Compound	System	Theory	Remark	¹⁷O hyperfine coupling (A<sub>xx</sub> + A<sub>yy</sub> + A<sub>zz</sub>)/3 [MHz]	Uniaxial hyperfine constant b of the oxygen-17 nucleus (A∥ = a + 2b) [MHz]	¹⁷O quadrupolar coupling constant C<sub>Q</sub> [MHz]	Site spin magnetisation (Voronoi-cell integration) [electrons]
alpha-quartz silicon(IV) oxide	aluminum substitutional on silicon next to an arsenic substitutional on silicon (AlSi–AsSi), charge +1, spin 1/2, about C1 symmetry, nucleus: O with 2 Si at 1.60 to 1.63 Å, 2.62 Å from the atom with the most spin	DD-PBE0 on HSE06 geometries	HSE06, which gave the structure, may spread the hole too far	-1.70	-3.06	-5.35	0.014